| Formula | Space group | Case | Functional | Remark | Result |
|---|---|---|---|---|---|
| amorphous phase of In-Ga-Zn-O with 3:1:2 cation stoichiometry | - | Zn atom (bonded to 4 O; 3.08 Å from the defect) at an O vacancy holding two H (charge +2; as one H on metal and a hydroxyl; the missing O was bonded to 1 In, 1 Ga and 2 Zn; nearest metals Zn at 1.7 Å, Ga at 2.0 Å, Zn at 2.1 Å, In at 3.0 Å and Ga at 3.4 Å) | r²SCAN | such values missed their lab check; a learned potential made the glass; includes a lasting rearrangement of the glass | C_Q(⁶⁷Zn) 24.9 MHz; asymmetry parameter η of the electric field gradient tensor 0.52 |
| pristine ruthenium (0001) substrate | - | adsorbed product of the step N2H4 → NH2* + NH2* (N2H4 dissociates at its N-N bond), adsorbed at an areal density of 0.99/nm² | r²SCAN on r²SCAN+rVV10 geometries | the product may have lower forms | WF after adsorption 4.20 eV |
| amorphous InGaZnO4 | - | O atom (bonded to 2 Ga and 1 Zn; to 1 In, 1 Ga and 1 Zn without the defect; 3.66 Å from the defect) at an O vacancy holding two H (charge 0; as one H on metal and a hydroxyl; the missing O was bonded to 3 In; nearest metals In at 2.0 Å, In at 2.1 Å, In at 2.3 Å, Zn at 3.0 Å and Zn at 3.2 Å) | r²SCAN | not checked against measurements; a learned potential made the glass; it may ionize in a larger cell; includes a lasting rearrangement of the glass; with the core hole its sign may differ | initial-state oxygen 1s core-electron binding energy minus its mean value in the film without defects 0.31 eV; ΔEB(O 1s, initial state) with respect to the same site in the defect-free cell 0.31 eV |
| Nb on W's site beside N on S's site in free-standing monolayer 2H-WS2 | - | - | r²SCAN+rVV10 | - | charge state with the lowest formation energy at midgap EF -1 e |
| amorphous In-Ga-Zn oxide (In:Ga:Zn = 2:2:1) | - | O atom (neighbours Ga at 1.80 Å (which has 5 O), Zn at 1.94 Å (4 O), Zn at 1.95 Å (4 O); H at 2.22 Å; 2.22 Å from the defect) at interstitial H (charge 0; as H on metal; nearest metals Zn at 2.0 Å, Zn at 2.1 Å, Ga at 2.8 Å, Zn at 2.9 Å and Ga at 3.0 Å) | r²SCAN | a learned potential made the glass; this form is never the stable one in HSE06 | Fermi contact coupling A_iso of ¹⁷O -41.1 MHz; ¹⁷O hyperfine tensor eigenvalue closest to zero -21.2 MHz; intermediate-magnitude principal component of the oxygen-17 hyperfine interaction -21.7 MHz; ¹⁷O hyperfine tensor eigenvalue of greatest magnitude -80.2 MHz |
| surface reaction WCl5(ads) + Si(ads) → WCl4(ads) + SiCl(ads) on W(110) | - | - | harmonic transition-state theory on r²SCAN+rVV10//rev-vdW-DF2 | the same calculation in rev-vdW-DF2 missed its lab check on barriers; a lower minimum lies just before the saddle; only an estimate, as no saddle converged | log10 of the site-normalized forward rate constant in s⁻¹ at unit coverages, 200 °C 3.5; log10 of the site-normalized forward rate constant in s⁻¹ at unit coverages, 300 °C 5.2; log10 of the site-normalized forward rate constant in s⁻¹ at unit coverages, 400 °C 6.3 |
| gaseous CoH2⁺ | - | rearranged, cation of: cobalt dihydride | ωB97M-V//ωB97X-D3(BJ) | - | multiplicity of the most stable spin state 3 |
| RhSi | P213 | free-standing 1.15 nm diameter [100] nanowire, 38 atoms per repeat, as Rh19Si19, 300 K, current along the wire | RPBE on rescaled r²SCAN geometries | not checked against measurements | conductance in the ballistic limit (Fermi energy shifted by -0.2 eV) 3.73 G₀; conductance in the ballistic limit (Fermi energy shifted by -0.1 eV) 3.82 G₀; conductance in the ballistic limit (Fermi energy shifted by +0.1 eV) 3.40 G₀; conductance in the ballistic limit (Fermi energy shifted by +0.2 eV) 3.62 G₀ |
| cubic yttrium oxide | - | (H_i–Al_Y) defect complex, charge +1, C1 symmetry, local vibrational mode: the 3rd highest of 6, a bend or wag of H across its bond to O | RPBE at r²SCAN's lattice | the structure may be metastable in r2SCAN | harmonic frequency 818 cm^-1 |
| gaseous C6H6N (SMILES [NH]c1ccccc1) | - | - | ωB97M-V//ωB97X-D3(BJ) | not checked against measurements | adiabatic IP 7.96 eV |
| wurtzite GaN with Mg on 8.33% of the cation sites and Nb on 4.17% of the cation sites | - | stress-free, one quasi-random Ga42Mg4Nb2N48 cell | r²SCAN+rVV10 | - | average Born dynamical charge of N transverse to the c axis -2.65 e; mean Z*∥(N), parallel to c -2.79 e |
| platinum (Pt) | Fm-3m | O_i defect, O absorbed from O2 gas into its preferred site, coordinated to 4 Pt | RPBE on rescaled r²SCAN geometries | the same calculation in r2SCAN missed its lab check on heats of solution; run without spin, though r2SCAN would give the crystal moments | dissolution energy neglecting zero-point vibrations 1.79 eV; heat of solution with the ZPE correction calculated in r2SCAN 1.84 eV |
| gas-phase ion-pair formation e⁻ + TiCp(OMe)2 → TiCp(OMe)⁺ + OCH3⁻ + e⁻ | - | - | ωB97M-V//ωB97X-D3(BJ) | not checked against measurements | thermodynamic threshold (T = 0 K) 8.82 eV |
| Cu2O(100) with a bridging OH density of 5.6 nm⁻², as a model of the native oxide on Cu | - | reaction O-H* + MoOF4 → O-MoF4(OH)*, cell footprint 1.43 nm² | HSE06-D3(BJ)//r²SCAN+rVV10 | r2SCAN+rVV10 missed its lab check on barriers; an electron probably moves on adsorption; its electronic state is in doubt | activation energy from the adsorbed state 1.31 eV |
| gas-phase reaction B(OtBu)3 → B(OtBu)2 + OtBu | - | - | a collision-limit estimate on ωB97M(2)//PBE0-D3(BJ) | not checked against measurements | common logarithm of an upper bound on the high-pressure-limit rate constant in s⁻¹ at 200 °C -40.3; common logarithm of an upper bound on the high-pressure-limit rate constant in s⁻¹ at 300 °C -29.5; common logarithm of an upper bound on the high-pressure-limit rate constant in s⁻¹ at 400 °C -21.9 |
| Zn monomer on the bare TiN(111) surface with Ti termination | - | not reacted with the substrate | RPBE | the same calculation in r2SCAN+rVV10 missed its lab check; the slab's magnetism may be an artefact | single-atom adsorption strength relative to the gas-phase atom (higher = more strongly bound) 1.21 eV |
| non-crystalline Si3N4 with 4.3 surface NH2 and 4.3 surface NH per square nanometer | - | reaction N-H* + HfCl4 → N-HfCl3* + HCl at a full inhibitor layer of trichloro(propyl)silane (bound by Si(nPr)Cl3 + H* → SiC3H7Cl2* + HCl; 2.6 per nm²), less one molecule per cell,, cell footprint 1.16 nm² | optB88-vdW//r²SCAN+rVV10 | not checked against measurements; its edge-sharing tetrahedra may be unusually reactive; one patch of a glass that a learned potential made; the slab has a lower form | reaction energy including product desorption, relative to the separated reactants 0.79 eV |
| HfO2:Ba (3.12 cat%) in the monoclinic P21/c phase with compensating V_O on 1.56% of sites | - | epitaxial constraint: polar phase (001), biaxial strain -1%, orientation of lowest energy for this phase, 1 SQS, Hf31BaO63 | HSE06 on r²SCAN+rVV10 geometries | not checked against measurements | energy difference from the polar Pca2_1 film, E − E_film(Pca2_1) -40.2 meV per formula unit |
| AlCl2 adsorbed on Al-terminated RuAl(100) | - | - | RPBE//rev-vdW-DF2 | the same calculation in rev-vdW-DF2 missed its lab check | ΔEf (vs. Al(s), HCl(g), H2(g)) -2.51 eV |
| initially bare NiAl(110), after adsorbing 4.3 Br per nm² | - | reaction Br(g) → Br(surface), 0.92 nm² cell | rev-vdW-DF2//r²SCAN+rVV10 | r2SCAN+rVV10 missed its lab check | coverage-averaged reaction energy, 0 → this coverage -2.94 eV |
| half-monolayer (2×1) phase of O in triply coordinated sites on Mo(110) | - | surface Mo atom (bonded to O and 10 Mo, and to S of the adsorbate; 1.1 Å below the adsorbate-free surface's top heavy atom) beside reacted H2S (split into SH (on Mo) and H (on Mo)), adsorbed at an areal density of 0.89/nm² | r²SCAN ΔSCF on r²SCAN+rVV10 geometries | other products may be lower | Mo 3d5/2 core-electron binding energy (CEBE) from EF on a scale anchored to one measured line 228.13 eV; ΔBE(Mo 3d5/2) vs. the substrate peak 0.24 eV; initial-state contribution to the substrate-referenced molybdenum 3d5/2 binding-energy shift 0.35 eV; Mo 3d5/2 final-state shift vs. the substrate line -0.11 eV |
| polar orthorhombic hafnium oxide | Pca21 | Si_Hf defect, charge +1, spin 1/2, about C1 symmetry, nucleus: O with 1 Si at 1.78 Å and 2 Hf at 2.48 to 2.72 Å, with the most spin | r²SCAN on HSE06 geometries | the electron may be partly the host's own | nuclear quadrupole coupling constant of ¹⁷O -9.91 MHz; integrated spin magnetization in the atom's Voronoi volume 0.674 electrons |
| aluminum nitride (AlN) | P63mc | IDB* configuration of the (11-20) inversion domain boundary | r²SCAN | not checked against measurements | fault energy per unit area 285 mJ/m² |
| (Mg, Hf) co-doped layered hexagonal AlN with 16.7% Mg and 16.7% Hf on the cation sites, layers held flat | - | cell and ions relaxed to zero stress, single Al32Mg8Hf8N48 SQS cell | HSE06 on r²SCAN+rVV10 geometries | not checked against measurements | valence band top measured from that of the wurtzite phase, using anion alignment 0.58 eV; conduction band edge position relative to the wurtzite conduction band edge, aligned at the anions -0.59 eV |
| gallium arsenide (GaAs) | - | V_Ga defect, charge 0, spin 3/2, about C3v symmetry, nucleus: Ga with 4 As at 2.45 to 2.47 Å, 4.63 Å from the atom with the most spin, mean of 6 alike | r²SCAN on HSE06 geometries | the isotropic part lacks core polarization; in a test radical the isotropic part was over 25% off the all-electron value | isotropic hyperfine parameter a(⁶⁹Ga) -7.08 MHz; dipolar hyperfine coupling T(⁶⁹Ga) (A∥ = A_iso + 2T) 2.41 MHz |
| pair of neutral B and Mn atoms in vacuum | - | zero of energy at infinitely separated atoms, lowest electronic state obtained | scalar-relativistic MP2 | not checked against measurements; far from CCSD(T), as second order isn't enough | pair potential V(r) at r = 1.4 Å -0.127 eV |
| O–Si bond cleavage in adsorbed SiO on Ir(111), leaving O* and Si* | - | - | optB88-vdW//rev-vdW-DF2 | not checked against measurements | energy change of the surface reaction, each species adsorbed on its own 0.54 eV |
| gas-phase reaction ZnCl(NHiPr) → ZnHCl + HN=CMe2 | - | - | CCSD(T)//PBE0-D3(BJ) | not checked against measurements | reaction enthalpy ΔHr at T = 298 K 94.5 kJ mol⁻¹ |
| undercoordinated C atom with three Si neighbours near the interface of 4H-SiC/SiO2 on the polar faces of the 4H-SiC | - | 0.8 Å into the 4H-SiC from interface 2, the C face, (000-1), of 4H-SiC against SiO2, total charge 0, reaction: C-H → bare C + H in a nearby bond | r²SCAN + harmonic transition-state theory | one path at one site in one model; only H's modes are counted; no tunnelling; the same calculation in HSE06 missed its lab check | forward kinetic isotope effect, kH/kD, at 125 °C 3.5; forward kinetic isotope effect, kH/kD, at 400 °C 2.2 |
| O⁺ fragment ion production via e⁻ + OsOCl4 → OsCl4 + O⁺ + 2e⁻ in the gas phase | - | - | r²SCAN-D4//ωB97X-D3(BJ) | not checked against measurements; a ground state's spin is unsure | thermodynamic threshold (T = 0 K) 18.59 eV |
| rutile cell of 8 TiO2 formula units with substitution of 1 W for Ti and 2 N for O | - | space group Cm, lowest-energy configuration sampled, fully relaxed at zero pressure, a ≤ b in the parent rutile frame | DFT-LDA | not checked against measurements | lattice constant a 4.586 Å; lattice constant b 4.586 Å; c 2.936 Å; V/f.u. 30.87 Å³; maximum angular distortion of the unit cell from 90° 0.6 deg |
| the gas-phase dissociation MoF4Cl2 → MoF3Cl2 + F | - | - | ωB97M-V//ωB97X-D3(BJ) | not checked against measurements | bond dissociation energy at 0 K 3.00 eV |